DD-PBE0 on HSE06 geometries gives the (Vac_As–Si_As) defect complex in GaAs (charge -1, spin 1/2, about C1 symmetry, nucleus: As with 4 Ga at 2.44 to 2.48 Å, 2.48 Å from the atom with the most spin) (remark: this charge is never the stable one; the isotropic part lacks core polarization) a ⁷⁵As isotropic hyperfine coupling constant a_iso of 110 MHz and a ⁷⁵As dipolar hyperfine coupling A_dip (A∥ = A_iso + 2A_dip) of 17.3 MHz.